Computed values

Mg₂PdO₄ in Cmmm | r²SCAN+D3(BJ) | E_form -1.98 eV atom⁻¹
MgCuSn in F-43m | PBEsol | E_form -0.20 eV atom⁻¹
LuInB2O6 in R-3 | HSE06 | E_form -2.71 eV atom⁻¹
Cs₂HfBrI₅ in I4mm | r²SCAN+SOC | E_form -1.68 eV atom⁻¹